Calculated properties

[DFT-LDA] AgInSe2 in R-3m: near-Fermi-level density of states (DOS, window half-width ≈ 0.2 eV) = 0.376 states/eV per atom, average v_F = 4.707 10⁵ m/s
[TM] Ag3CoAl4 in P4/mmm: near-Fermi-level density of states (DOS, window half-width ≈ 0.2 eV) = 0.315 states/eV per atom, spin polarization near E_F = -2.33 %, maximum spin magnetic moment on a single atom = 0.726 μB
[PBEsol+SOC] Re3Si in Pm-3n: near-Fermi-level density of states (DOS, window half-width ≈ 0.2 eV) = 0.901 states/eV per atom
[r2SCAN-L] La₂Ge₂Se in R3̄m: near-Fermi-level density of states (DOS, window half-width ≈ 0.2 eV) = 0.369 states/eV per atom